CH$_3$C(C)O* dissociation to CH$_2$C(C)O* + H* at the (321) surface of molybdenum by rev-vdW-DF2 (remark: not checked against measurements) → reaction energy (each species adsorbed separately) -0.16 eV
elementary step *IrCl(CO)$_3$ + *Si(CH$_3$)$_3$ → *Ir(CO)$_3$ + *SiCl(CH$_3$)$_3$ on the Ir(111) surface by rev-vdW-DF2 (remark: this method puts whole depositions too far uphill) → reaction energy (each species adsorbed separately) 0.52 eV